Computed values

crystal, space group, functional, result
Mg₂Ag₂Au₅, "P-1, no. 2", r2SCAN, mean Bader basin volume (Mg) 5.8 Å³; mean Bader basin volume (Ag) 17.8 Å³; mean Bader basin volume (Au) 21.9 Å³
Zr₃Mn₈Al, "P3m1, no. 156", r2SCAN, mean Bader basin volume (Zr) 15.6 Å³; mean Bader basin volume (Mn) 15.9 Å³; mean Bader basin volume (Al) 15.9 Å³
Ti₂Fe₂Ir₂InGa, "P-4m2, no. 115", r2SCAN, mean Bader basin volume (Ti) 9.5 Å³; mean Bader basin volume (Fe) 13.1 Å³; mean Bader basin volume (Ir) 22.0 Å³; mean Bader basin volume (In) 15.6 Å³; mean Bader basin volume (Ga) 12.2 Å³
Ca₂NiRuSn₄, "Amm2, no. 38", r2SCAN, mean Bader basin volume (Ca) 14.1 Å³; mean Bader basin volume (Ni) 17.6 Å³; mean Bader basin volume (Ru) 23.1 Å³; mean Bader basin volume (Sn) 26.4 Å³
Pd₁₄AgAl, "Amm2, no. 38", r2SCAN, mean Bader basin volume (Pd) 15.5 Å³; mean Bader basin volume (Ag) 15.2 Å³; mean Bader basin volume (Al) 7.4 Å³
C2H12N2O7P2, P-1, r2SCAN+rVV10, mean Bader basin volume (C) 7.9 Å³; mean Bader basin volume (H) 3.4 Å³; mean Bader basin volume (P) 2.9 Å³; mean Bader basin volume (O) 17.5 Å³; mean Bader basin volume (N) 12.7 Å³
URu₃B₂, "P6/mmm, no. 191", r2SCAN, mean Bader basin volume (U) 18.5 Å³; mean Bader basin volume (Ru) 14.6 Å³; mean Bader basin volume (B) 7.5 Å³
Sn₂Ge₄Te₇, "R-3m, no. 166", r2SCAN+rVV10, mean Bader basin volume (Sn) 23.3 Å³; mean Bader basin volume (Ge) 21.0 Å³; mean Bader basin volume (Te) 34.8 Å³